First-principles data

[HSE06] GaAlAs (Ga fraction 0.636) (F-43m), randomly mixed alloy: gaps to the conduction edge at other points (X) = 2.06 eV, gaps to the conduction edge at other points (L) = 2.07 eV
[HSE06] Hf(S0.936O0.064)2 (P-3m1), randomly mixed alloy: gaps to the conduction edge at other points (M) = 2.13 eV, gaps to the conduction edge at other points (near k = (0, 0.29, 0.26)) = 2.39 eV